{"compound": "CoPd5", "space_group": "R32", "system": "at 6 GPa", "method": "rSCAN", "electronic density of states near the Fermi level (within about 0.2 eV) [states/eV per atom]": 1.066, "spin polarisation near the Fermi level [%]": -72.62, "max. atomic spin moment ms [μB]": 2.374}